## a free-standing (011) film of 8 cation layers cut from polar orthorhombic (Pca21) ZrO2, polar axis c, in-plane lattice relaxed, with areas as cut, with 1 × (OH⁻ added on the positive face and H⁺ added on the negative face) per 38 Å² cell
HSE06 on r2SCAN+rVV10 geometries results
remark: not checked against measurements; sensitive to the arrangement of H; the k-mesh can miss a band edge
ionisation energy of the positively polarised face: 7.82 eV
IP on the negative side of the polarization: 6.82 eV
electron affinity of the positive polar surface: 2.66 eV
EA (negative polar face): 1.66 eV
theoretical band-gap energy (counting any surface states): 5.16 eV

## freestanding (100)-oriented HfO2 thin film 12 cation layers thick, cut from the ferroelectric orthorhombic Pca2_1 phase, polar axis c, bare
one-shot HSE06 on r2SCAN+rVV10 orbitals and geometries results
remark: this method missed its lab check; the k-mesh can miss a band edge
ionisation potential from the bulk valence band maximum averaged over the two faces: 8.79 eV

## freestanding (010)-oriented Hf0.5Zr0.5O2 thin film 8 cation layers thick, cut from the ferroelectric orthorhombic Pca2_1 phase, polar axis c, Hf and Zr in alternate planes, in-plane lattice relaxed, with areas as cut, bare
r2SCAN+rVV10 results
remark: not checked against measurements; the k-mesh can miss a band edge
ionization energy averaged over both surfaces: 7.44 eV
mean electron affinity of the two faces: 3.26 eV
theoretical band-gap energy (counting any surface states): 4.17 eV

## freestanding corundum-type Al2O3 (α phase, R-3c) nanosheet with (10-10) faces and a thickness of 6 cation layers, indexed on a 4.8 × 4.8 × 13.0 Å cell, bare
r2SCAN+rVV10 results
remark: the same calculation in HSE06 missed its lab check; the k-mesh can miss a band edge
ionisation potential from the bulk valence band maximum averaged over the two faces: 8.06 eV

## freestanding (001)-oriented HfO2 thin film 6 cation layers thick, cut from the ferroelectric orthorhombic Pca2_1 phase, polar axis c, 1×2 cell, with 2 × (OH⁻ added on the positive face and H⁺ added on the negative face), doped with 1 Ca for Hf and 1 O vacancy per 52 Å² cell, dopants in the middle layers
one-shot HSE06 on r2SCAN+rVV10 orbitals and geometries results
remark: not checked against measurements; sensitive to the arrangement of H; the k-mesh can miss a band edge
ionisation energy of the positively polarised face: 7.43 eV
IP on the negative side of the polarization: 7.79 eV
electron affinity of the positive polar surface: 1.97 eV
EA (negative polar face): 2.34 eV
theoretical band-gap energy (counting any surface states): 5.45 eV

## (110) slab in vacuum with 16 cation layers cleaved from bulk rock-salt ZnO (space group Fm-3m), bare
r2SCAN+rVV10 results
remark: the same calculation in HSE06 missed its lab check; the k-mesh can miss a band edge
ionisation potential from the bulk valence band maximum averaged over the two faces: 5.63 eV

## substrate-free Hf0.5Zr0.5O2 film 6 cation layers thick, cut parallel to the (101) plane of the tetragonal P42/nmc crystal, indexed on a 3.6 × 3.6 × 5.2 Å cell, Hf and Zr in alternate planes, bare, doped with 1 Ti for Hf per 45 Å² cell, dopants in the second cation layer
one-shot HSE06 on r2SCAN+rVV10 orbitals and geometries results
remark: not checked against measurements; the k-mesh can miss a band edge
ionisation energy at the face closer to the dopants: 7.90 eV
ionization energy (IE) on the side opposite the dopants: 7.84 eV
electron affinity of the surface near the dopants: 2.79 eV
surface electron affinity on the side of the slab furthest from the dopant atoms: 2.73 eV
theoretical band-gap energy (counting any surface states): 5.11 eV

## freestanding (001)-oriented HfO2 thin film 6 cation layers thick, cut from the ferroelectric orthorhombic Pca2_1 phase, polar axis c, 1×2 cell, with 2 × (OH⁻ added on the positive face and H⁺ added on the negative face), doped with 1 Mg for Hf and 1 O vacancy per 52 Å² cell, dopants in the outermost cation layer at the polarization's positive face
r2SCAN+rVV10 results
remark: not checked against measurements; sensitive to the arrangement of H; the k-mesh can miss a band edge
ionisation energy of the positively polarised face: 6.46 eV
IP on the negative side of the polarization: 5.62 eV
electron affinity of the positive polar surface: 2.49 eV
EA (negative polar face): 1.65 eV
theoretical band-gap energy (counting any surface states): 3.97 eV

## free-standing (01-11) film of 6 cation layers cut from hexagonal (P-3m1) La2O3, indexed on a 3.9 × 3.9 × 6.1 Å cell, 2×1 cell, with 1 × (O replaced by 2 F) on each face per 55 Å² cell
one-shot HSE06 on r2SCAN+rVV10 orbitals and geometries results
remark: this method missed its lab check; the k-mesh can miss a band edge
ionisation potential from the bulk valence band maximum averaged over the two faces: 6.66 eV

## suspended 6-cation-layer-thick TiO2 membrane cut parallel to the (112) plane of anatase (I41/amd), with 1 × (O replaced by NH) on each face per 29 Å² cell
one-shot HSE06 on r2SCAN+rVV10 orbitals and geometries results
remark: this method missed its lab check; sensitive to the arrangement of H; the k-mesh can miss a band edge
ionisation potential from the bulk valence band maximum averaged over the two faces: 7.88 eV

## free-standing (0001) film of 6 cation layers cut from layered hexagonal (P63/mmc) AlN, indexed on a 3.3 × 3.3 × 4.1 Å cell, bare
r2SCAN+rVV10 results
remark: not checked against measurements; the k-mesh can miss a band edge
ionization energy averaged over both surfaces: 5.59 eV
mean electron affinity of the two faces: 1.59 eV
theoretical band-gap energy (counting any surface states): 4.00 eV

## (110) slab in vacuum with 10 cation layers cleaved from bulk rock-salt MgO (space group Fm-3m), 2×2 cell, with 1 × (O replaced by 2 F) on each face per 50 Å² cell
one-shot HSE06 on r2SCAN+rVV10 orbitals and geometries results
remark: not checked against measurements; the k-mesh can miss a band edge
ionization energy averaged over both surfaces: 6.62 eV
mean electron affinity of the two faces: 2.45 eV
theoretical band-gap energy (counting any surface states): 4.18 eV